Relaxed structures from a DFT study of a Si vacancy near the interface of Al2O3 on Si(001)

They can include metastable forms and reference structures, such as a clean host or a free molecule. Learned potentials proposed many of the starting structures, and made any amorphous part.

A periodic cell (Al54H4O93Si103), relaxed in HSE06:
254
Lattice="10.8885 0 0 0 10.8885 0 0.0498 0.3116 31.9149" pbc="T T T"
O 9.748 1.689 0.017
O 1.42 4.238 0.157
O 3.995 7.058 0.189
Si 5.98 10.431 0.536
Si 8.363 2.578 0.576
Si 0.214 5.305 0.584
Si 5.08 5.901 0.602
Si 10.704 0.462 0.721
Si 7.707 8.771 0.728
Si 2.545 3.229 0.836
Si 3.019 8.239 0.777
Si 6.827 1.354 1.867
Si 9.528 4.179 1.905
Si 1.369 6.967 1.881
Si 6.748 6.988 1.921
Si 9.484 9.721 1.934
Si 1.43 1.552 2.045
Si 4.287 9.682 2.047
Si 4.087 4.377 2.156
Si 8.163 5.588 3.196
Si 0.024 8.326 3.218
Si 2.834 0.141 3.322
Si 5.48 2.777 3.284
Si 8.172 0.17 3.369
Si 10.88 2.887 3.351
Si 2.704 5.779 3.471
Si 5.5 8.302 3.461
Si 6.803 4.247 4.588
Si 9.571 6.929 4.559
Si 1.379 9.694 4.626
Si 9.506 1.556 4.682
Si 1.401 4.241 4.68
Si 4.185 1.368 4.801
Si 6.901 9.642 4.755
Si 4.042 7.18 4.914
Si 10.881 0.17 5.938
Si 2.779 2.839 5.995
Si 8.155 2.925 5.997
Si 0.022 5.602 5.98
Si 5.447 5.622 5.983
Si 8.294 8.264 5.99
Si 2.66 8.648 6.336
Si 5.553 10.79 6.296
Si 1.383 1.462 7.3
Si 4.123 4.231 7.33
Si 9.55 4.252 7.339
Si 6.859 6.968 7.308
Si 9.602 9.674 7.341
Si 6.877 1.508 7.373
Si 1.351 6.986 7.356
Si 5.556 8.599 8.424
Si 2.686 10.689 8.377
Si 8.294 0.188 8.703
Si 5.446 2.837 8.672
Si 0.055 2.872 8.679
Si 2.785 5.637 8.651
Si 8.173 5.583 8.709
Si 10.872 8.286 8.728
Si 4.071 1.299 9.811
Si 4.171 7.12 9.867
Si 1.438 4.237 9.994
Si 6.805 4.213 10.033
Si 1.361 9.643 10.036
Si 6.913 9.699 9.998
Si 9.605 1.543 10.091
Si 9.527 6.94 10.058
Si 2.762 2.742 11.239
Si 5.513 0.165 11.289
Si 0.057 5.592 11.341
Si 5.515 5.695 11.313
Si 2.77 8.304 11.35
Si 0.048 0.146 11.441
Si 8.166 2.873 11.412
Si 8.202 8.308 11.416
Si 4.159 4.165 12.537
Si 4.189 9.682 12.621
Si 9.543 4.288 12.678
Si 1.4 6.926 12.723
Si 1.43 1.513 12.763
Si 6.813 1.484 12.775
Si 6.882 6.963 12.812
Si 9.53 9.678 12.808
Si 2.823 5.474 13.921
Si 10.85 2.928 14.01
Si 2.88 10.993 14.018
Si 5.449 2.894 14.082
Si 10.898 8.269 14.117
Si 5.515 8.413 14.066
Si 8.141 0.145 14.218
Si 8.274 5.575 14.183
Si 4.153 6.924 15.2
Si 1.444 4.181 15.314
Si 1.468 9.661 15.316
Si 4.116 1.496 15.502
Si 9.506 1.641 15.471
Si 6.838 4.189 15.483
Si 9.606 6.941 15.639
Si 6.766 9.68 15.671
Si 0.478 0.589 16.357
Si 2.161 2.276 16.522
Si 5.708 5.896 16.604
Si 2.685 8.102 16.566
Si 0.522 5.791 16.722
Si 5.61 0.444 17.047
Si 7.968 2.721 16.999
Si 7.984 8.106 16.986
O 1.565 7.009 17.106
O 6.857 6.917 17.231
O 6.991 1.373 17.469
H 4.94 5.348 17.738
H 0.172 0.302 17.788
O 3.606 8.661 17.755
O 2.178 2.346 18.186
O 0.454 5.032 18.175
O 8.289 3.342 18.43
O 8.528 8.751 18.357
O 5.205 0.387 18.682
Al 1.072 3.616 19.223
Al 1.624 0.847 19.26
O 1.502 10.025 19.271
Al 7.044 0.885 19.371
Al 3.738 8.252 19.424
O 8.8 0.598 19.583
O 2.505 4.653 19.593
O 5.435 7.591 19.617
O 0.359 2.04 19.669
Al 1.165 6.034 19.733
O 5.41 4.692 19.817
O 7.925 5.597 19.848
Al 8.658 9.622 19.902
O 2.251 7.464 19.974
Al 7.656 3.759 20.115
Al 6.264 6.134 20.056
O 10.697 7.192 20.079
O 6.597 2.287 20.286
Al 0.866 8.77 20.34
O 6.918 10.157 20.263
Al 4.461 0.219 20.373
O 2.914 1.059 20.474
Al 9.848 1.583 20.614
Al 3.908 4.415 20.578
O 0.281 4.663 20.551
O 4.295 9.412 20.642
Al 9.127 6.619 20.689
O 10.175 9.61 20.794
Al 6.028 8.731 20.936
O 9.08 3.113 21.135
O 8.083 8.097 21.065
O 4.152 3.02 21.628
O 6.133 6.575 21.801
O 5.248 0.721 21.892
O 10.627 0.91 22.03
Al 2.832 1.886 22.043
Al 5.872 2.487 22.046
O 6.948 4.036 22.047
O 3.423 5.48 22.011
Al 10.451 4.429 22.126
O 1.385 9.182 22.103
O 9.098 5.679 22.216
O 1.552 3.098 22.374
Al 10.654 10.014 22.507
O 6.221 9.129 22.707
Al 4.674 6.449 22.756
O 7.379 1.655 22.892
Al 8.212 8.427 22.872
Al 6.674 10.92 22.901
Al 8.341 3.107 22.951
Al 2.189 4.626 22.98
O 0.734 5.588 23.044
Al 7.236 5.558 23.093
O 3.996 7.952 23.25
O 10.003 8.285 23.171
O 2.188 0.867 23.312
O 8.351 10.196 23.254
O 10.088 3.153 23.412
Al 2.435 8.746 23.403
Al 0.449 1.795 23.488
Al 10.915 6.973 23.94
O 5.309 2.717 23.971
O 5.5 5.553 23.994
O 7.665 7.138 23.953
O 10.76 10.799 24.234
O 7.984 4.339 24.298
Al 4.989 9.161 24.271
O 3.001 4.131 24.446
O 5.731 10.813 24.481
O 1.477 7.821 24.572
Al 4.767 4.187 24.71
O 3.205 9.733 24.718
Al 9.148 10.458 24.834
Al 2.154 0.425 25.073
Al 5.095 1.41 25.092
O 1.063 2.042 25.275
O 10.285 6.13 25.356
Al 8.892 5.049 25.592
Al 7.414 7.667 25.644
O 5.725 8.283 25.644
O 3.461 1.551 25.677
O 8.578 9.022 25.698
Al 2.349 3.123 25.85
O 8.547 0.571 26.188
Al 2.021 8.427 26.195
O 7.748 6.09 26.447
O 1.463 10.214 26.45
O 4.526 4.33 26.49
O 5.889 1.992 26.577
O 1.875 4.871 26.615
O 9.888 4.213 26.819
O 3.493 7.422 26.762
Al 0.298 5.733 26.923
Al 3.433 5.69 27.072
Al 7.373 1.354 27.197
O 0.818 7.508 27.181
Al 5.22 8.105 27.43
Al 8.246 9.748 27.352
O 2.784 2.859 27.724
Al 4.762 2.861 27.699
O 7.266 8.278 27.666
Al 0.443 10.852 27.768
O 9.956 9.724 27.942
Al 9.699 2.977 28.015
O 7.988 2.638 28.184
Al 7.641 6.581 28.175
O 7.079 10.875 28.241
O 10.653 1.522 28.348
O 5.684 6.539 28.297
O 4.719 9.418 28.392
Al 10.659 8.135 28.475
O 9.454 6.892 28.55
O 0.526 5.225 28.69
O 4.467 1.352 28.808
Al 1.931 4.194 28.802
O 3.353 5.263 28.845
Al 2.739 1.546 28.97
O 5.637 3.779 28.974
O 1.825 10.952 28.965
Al 5.481 10.74 29.149
O 7.99 5.22 29.306
Al 7.321 3.63 29.544
Al 5.025 5.395 29.454
Al 9.842 5.415 29.641
O 9.928 3.509 29.702
O 1.689 2.721 29.887
O 0.571 8.625 29.866
Al 10.9 2.091 30.196
Al 1.415 9.956 30.408
O 5.707 10.887 30.874
O 0.428 0.463 31.074
O 5.482 5.536 31.098
O 7.557 3.153 31.167
O 10.324 6.017 31.191
H 8.169 8.668 31.269
O 2.599 9.586 31.553
H 3.434 2.951 31.671

A periodic cell (Al54H4O93Si103, charge -3, net moment 1 μB), relaxed in HSE06:
254
Lattice="10.8885 0 0 0 10.8885 0 0.0498 0.3116 31.9149" pbc="T T T"
O 1.392 4.272 0.091
O 3.977 7.136 0.136
Si 5.952 10.47 0.545
Si 8.34 2.614 0.587
Si 0.192 5.339 0.571
Si 5.051 5.975 0.581
Si 10.655 0.486 0.741
Si 7.677 8.819 0.732
Si 2.517 3.26 0.792
Si 2.993 8.29 0.774
Si 6.82 1.389 1.882
Si 9.508 4.22 1.912
Si 1.327 7.011 1.869
Si 6.727 7.037 1.929
Si 1.398 1.587 2.015
Si 9.416 9.769 1.981
Si 4.054 4.441 2.076
Si 4.257 9.725 2.054
Si 5.475 2.906 3.198
Si 8.149 5.644 3.217
Si 10.865 8.368 3.228
Si 2.802 0.2 3.309
Si 10.848 2.905 3.353
Si 2.673 5.788 3.432
Si 8.091 0.188 3.46
Si 5.473 8.342 3.477
Si 6.803 4.289 4.608
Si 9.491 7.016 4.621
Si 1.373 9.695 4.611
Si 4.148 1.59 4.651
Si 9.514 1.559 4.72
Si 1.34 4.304 4.676
Si 4.018 7.145 4.868
Si 6.717 9.741 4.881
Si 0.046 0.181 5.977
Si 2.729 2.908 5.975
Si 8.159 2.942 6.018
Si 5.439 5.652 6.016
Si 10.871 5.655 6.006
Si 8.168 8.345 6.075
Si 5.235 0.195 6.242
Si 2.713 8.617 6.253
Si 1.617 1.312 7.318
Si 4.125 4.229 7.347
Si 1.392 6.995 7.347
Si 6.833 1.534 7.356
Si 9.582 4.234 7.37
Si 6.744 7.038 7.432
Si 9.616 9.684 7.363
Si 3.399 10.421 8.06
Si 0.146 2.764 8.638
Si 8.23 0.147 8.697
Si 5.488 2.873 8.721
Si 2.788 5.611 8.689
Si 8.194 5.616 8.724
Si 0.075 8.327 8.739
Si 5.286 8.518 8.729
Si 4.158 1.264 9.811
Si 1.64 9.666 9.879
Si 1.459 4.168 10.002
Si 9.647 1.464 10.059
Si 6.885 4.204 10.068
Si 4.189 6.926 10.082
Si 9.602 6.956 10.056
Si 6.897 9.623 10.051
Si 2.825 2.688 11.236
Si 5.576 0.164 11.335
Si 0.097 5.561 11.34
Si 0.189 10.956 11.338
Si 8.24 2.818 11.41
Si 5.578 5.57 11.439
Si 2.78 8.257 11.392
Si 8.264 8.29 11.437
Si 4.198 4.068 12.607
Si 4.232 9.649 12.627
Si 1.469 1.469 12.745
Si 9.585 4.259 12.684
Si 6.887 1.453 12.815
Si 1.425 6.887 12.76
Si 6.948 6.934 12.846
Si 9.634 9.658 12.78
Si 2.868 5.437 13.93
Si 10.906 2.894 13.989
Si 2.912 10.957 14.006
Si 5.501 2.821 14.13
Si 0.045 8.237 14.13
Si 5.565 8.388 14.067
Si 8.325 5.546 14.196
Si 8.233 11.01 14.22
Si 4.197 6.901 15.202
Si 1.484 4.147 15.316
Si 1.515 9.623 15.321
Si 4.143 1.437 15.515
Si 9.561 1.635 15.483
Si 6.881 4.167 15.493
Si 9.638 6.922 15.657
Si 6.826 9.658 15.66
Si 0.543 0.57 16.342
Si 2.198 2.248 16.492
Si 5.752 5.88 16.597
Si 2.721 8.067 16.556
Si 0.56 5.777 16.695
Si 5.656 0.409 17.012
Si 8.006 2.704 16.984
Si 8.003 8.079 16.989
O 1.619 6.971 17.16
O 6.876 6.895 17.304
O 7.019 1.363 17.486
H 4.972 5.329 17.725
H 0.221 0.288 17.785
O 3.615 8.655 17.764
O 2.198 2.355 18.18
O 0.454 5.027 18.172
O 8.311 3.309 18.443
O 8.525 8.731 18.385
O 5.254 0.363 18.688
Al 1.625 0.837 19.186
Al 1.1 3.602 19.17
Al 7.045 0.883 19.343
O 1.519 10.011 19.308
Al 3.716 8.262 19.424
O 8.804 0.589 19.588
O 2.524 4.657 19.573
O 5.414 7.589 19.644
O 0.376 2.036 19.665
Al 1.167 6.027 19.68
O 5.439 4.673 19.83
O 7.931 5.586 19.846
Al 8.66 9.623 19.9
Al 6.272 6.136 20.022
O 2.249 7.455 20.003
Al 7.654 3.748 20.082
O 10.698 7.183 20.075
Al 4.465 0.223 20.337
O 6.604 2.273 20.295
Al 0.865 8.754 20.342
O 6.933 10.169 20.322
O 2.915 1.055 20.441
O 0.312 4.653 20.546
Al 9.859 1.588 20.591
Al 3.917 4.407 20.555
O 4.289 9.421 20.646
Al 9.125 6.62 20.669
O 10.17 9.594 20.807
Al 6.014 8.741 20.931
O 9.083 3.117 21.134
O 8.078 8.083 21.071
O 4.146 3.018 21.621
O 6.14 6.547 21.795
O 5.225 0.723 21.888
O 10.612 0.911 22.029
Al 2.835 1.86 22.013
Al 5.869 2.481 22.029
O 3.426 5.469 22
O 6.946 4.022 22.055
Al 10.438 4.424 22.093
O 1.376 9.176 22.116
O 9.098 5.683 22.208
O 1.553 3.07 22.372
Al 10.653 10.016 22.503
Al 4.674 6.44 22.738
O 6.195 9.118 22.711
O 7.371 1.646 22.897
Al 8.337 3.098 22.938
Al 2.183 4.611 22.949
Al 8.215 8.415 22.862
Al 6.658 10.912 22.872
O 0.729 5.572 23.042
Al 7.232 5.551 23.074
O 9.998 8.28 23.181
O 2.191 0.854 23.306
O 3.985 7.937 23.25
O 8.331 10.183 23.251
O 10.084 3.158 23.403
Al 2.426 8.732 23.404
Al 0.454 1.811 23.461
Al 10.91 6.959 23.927
O 7.657 7.132 23.946
O 5.301 2.715 23.973
O 5.49 5.553 23.996
O 10.746 10.792 24.235
O 7.979 4.335 24.292
Al 4.981 9.156 24.256
O 2.991 4.121 24.422
O 5.709 10.813 24.469
O 1.468 7.807 24.57
Al 4.75 4.186 24.698
O 3.185 9.715 24.732
Al 9.129 10.457 24.823
Al 2.134 0.432 25.069
Al 5.076 1.408 25.087
O 1.054 2.05 25.257
O 10.267 6.135 25.349
Al 8.881 5.051 25.583
Al 7.4 7.665 25.629
O 5.713 8.282 25.637
O 3.443 1.554 25.686
O 8.555 9.024 25.694
Al 2.329 3.144 25.843
O 8.518 0.572 26.177
Al 2.013 8.439 26.182
O 7.731 6.09 26.434
O 1.441 10.224 26.449
O 4.492 4.325 26.481
O 5.867 1.995 26.576
O 1.858 4.898 26.556
O 9.873 4.211 26.808
O 3.478 7.426 26.76
Al 0.289 5.738 26.91
Al 3.402 5.691 27.066
Al 7.352 1.361 27.194
O 0.807 7.517 27.167
Al 8.221 9.754 27.346
Al 5.199 8.108 27.419
O 2.74 2.882 27.735
Al 4.731 2.863 27.696
O 7.249 8.281 27.665
Al 0.418 10.855 27.775
O 9.931 9.724 27.927
Al 9.68 2.981 28.011
O 7.965 2.65 28.176
Al 7.622 6.584 28.16
O 7.057 10.881 28.235
O 10.615 1.52 28.344
O 5.66 6.536 28.264
O 4.709 9.43 28.373
O 9.445 6.885 28.514
Al 10.641 8.138 28.457
O 0.52 5.227 28.673
O 4.429 1.358 28.792
O 3.327 5.27 28.841
Al 1.91 4.194 28.868
Al 2.701 1.553 28.976
O 5.61 3.79 28.966
O 1.794 10.959 28.965
Al 5.456 10.75 29.157
O 7.968 5.23 29.285
Al 5.005 5.414 29.448
Al 7.296 3.643 29.544
Al 9.824 5.422 29.632
O 9.907 3.527 29.684
O 0.555 8.638 29.839
O 1.642 2.71 29.896
Al 10.842 2.098 30.235
Al 1.366 9.975 30.422
O 5.682 10.925 30.867
O 0.357 0.457 31.07
O 5.481 5.614 31.068
O 7.538 3.18 31.161
O 10.299 6.043 31.164
H 8.15 8.736 31.265
O 2.578 9.631 31.532
H 3.39 2.978 31.61
O 9.777 2.038 31.904
